DFT results

Within DFT (LDA), ZrMoO₅ in I4mm (4 GPa) (remark: doubtful) is found to have a conduction-band effective mass of 0.39 m_e.
InGaAlAs3 in Imm2 was studied in DFT-r2SCAN, where its conduction-band effective mass equals 0.07 m_e.
Within DFT-PBE, Ga₂Al₂PAs₃ in Cm (+1% uniaxial strain parallel to [100]) is found to have a conduction-band effective mass of 0.09 m_e.
Within optB88-vdW, Hf₃SSe₅ in R3 (under biaxial strain of +1% in the (0001) plane, other dimensions fixed) is found to have a conduction-band effective mass of 0.54 m_e.
Within DFT-PBE, Li2GaAlO4 in P2/m (at 7.5 GPa) is found to have a conduction-band effective mass of 0.49 m_e.
In2GaAlP4 in Cm was studied in r²SCAN+D3(BJ), where its conduction-band effective mass equals 0.15 m_e.
Ga₂AlN₃ in P6₃mc was studied in RPBE+D3, where its conduction-band effective mass equals 0.21 m_e.
HgSO₄ in Pmn2₁ was studied in DFT-PBEsol, where its conduction-band effective mass equals 0.35 m_e.
fluorite-type BaCl₂ (uniaxial ε_[001] = +1.5%, ε⊥ = 0) was studied in DFT-PBE, where its conduction-band effective mass equals 0.41 m_e.
Ba₄CaZr₅O₁₅ in Cmmm was studied in DFT-PBE, where its conduction-band effective mass equals 0.52 m_e.
HfZr₂TiO₈ in C2/m was studied in DFT-PBEsol, where its conduction-band effective mass equals 1.07 m_e.
InGaZnO4 in R3m (+1.5% biaxial strain in the (0001) plane) was studied in DFT-PBE, where its conduction-band effective mass equals 0.18 m_e. Measurements on unstrained InGaZnO4 (amorphous) find an electron mass of 0.34 m_e.
GaAlO₃ in Pmn2₁ (+1% (001) biaxial strain) was studied in DFT (LDA), where its conduction-band effective mass equals 0.39 m_e.
Within DFT-PBE, Pb₂ZrTiO₆ in P4/mmm (4.5 GPa) (remark: doubtful) is found to have a conduction-band effective mass of 0.73 m_e.
Within rev-vdW-DF2, Ge₂Si in I4̄m2 (+1% (110) biaxial strain) is found to have a conduction-band effective mass of 0.12 m_e.
InSc₂AlN₄ in P2/m was studied in DFT-PBE, where its conduction-band effective mass equals 0.52 m_e.